With DFT-PBE, we obtain for a two-dimensional structure of CaMg2Cl6 a computed direct gap E_g,dir of 5.602 eV. Calculations on cubic perovskite lead titanate (started as Pm-3m) with DFT (r2SCAN) yield a computed direct gap E_g,dir of 1.951 eV. Calculations on zinc aluminate spinel (Fd-3m, No. 227) (-2.4% uniaxial strain along [001]) with DFT-PBE yield a computed direct gap E_g,dir of 3.877 eV. With HSE06@PBE, we obtain for ordered W0.5Mo0.5O3 (Imma, No. 74) (+3% biaxial strain in the (001) plane) a computed direct gap E_g,dir of 1.734 eV. Calculations on ordered Ge0.5Si0.5O2 (P321, No. 150) (-2.4% biaxial strain in the (0001) plane) with GLLB-SC yield a computed direct gap E_g,dir of 7.166 eV. Calculations on ZnN2H4Te (P2_1, No. 4) with HSE06@PBE yield a computed direct gap E_g,dir of 3.237 eV. Calculations on BaO2 (Cmmm) with GW (G0W0@PBEsol) yield a computed direct gap E_g,dir of 3.881 eV. With HSEsol, we obtain for Hf3GeO8 (Amm2, No. 38) (on the lattice of Hf3ZrO8) a computed direct gap E_g,dir of 3.349 eV. Calculations on ordered Sn0.5Si0.5O2 (P2, No. 3) (+1.6% biaxial strain in the (100) plane) with hybrid DFT (HSE06) yield a computed direct gap E_g,dir of 3.993 eV. Calculations on BeZn3S3Se (R3m) with DFT-PBE yield a computed direct gap E_g,dir of 1.939 eV. Calculations on W2S3Te (Imm2) (+0.5% uniaxial strain along [100]) with PBE+D3(BJ) yield a computed direct gap E_g,dir of 0.735 eV. With GW (G0W0@LDA), we obtain for germanium monoxide (Pmn2_1, No. 31) a computed direct gap E_g,dir of 2.848 eV.